Simulation summary

Q: What does MACE-MPA-0 (machine-learned potential) give for C2Ti2V [P63/mmc]?
A: The elastic constant C11 is 306.9 GPa, the elastic constant C12 is 89.32 GPa, the elastic constant C13 is 34.12 GPa, the elastic constant C33 is 262.2 GPa and the elastic constant C44 is -113.6 GPa.

Q: What does r2SCAN give for CrSi4TaTi4 [P3m1]?
A: The density of states within about 0.2 eV of the Fermi level is 0.418 states/eV per atom, the spin polarisation near the Fermi level is 6.94 % and the largest spin moment on one atom is 3.149 μB.

Q: What does MACE-MPA-0 (machine-learned potential) give for Ba2NiO6Pt [Fm-3m] (remark: without LO-TO splitting)?
A: The highest zone-center phonon frequency is 624 cm⁻¹.

Task: estimate the PBEsol0 result for CaIn2S4 [I422].
Answer: computed band gap 3.64 eV
In experiments on CaIn2S4 (Fd-3m), the band gap is 1.98 eV.